DFT results

| Compound | Case | Method | Remark | Quadrupole coupling C_Q of ¹⁷O [MHz] | Field-gradient asymmetry η |
|---|---|---|---|---|---|
| amorphous Ga-Zn oxide (Ga:Zn = 5:1) | O atom (neighbours Ga at 1.87 Å (which has 4 O), Ga at 1.96 Å (5 O), Ga at 2.00 Å (4 O), Ga at 2.25 Å (5 O); 2.92 Å from the defect) at an O vacancy (charge +2; the missing O was bonded to 3 Ga; nearest metals Ga at 2.3 Å, Ga at 2.3 Å, Ga at 2.9 Å, Ga at 3.0 Å and Zn at 3.3 Å) | LAK on r²SCAN geometries | such values missed their lab check; a learned potential made the glass; includes a lasting rearrangement of the glass | 3.19 | 0.32 |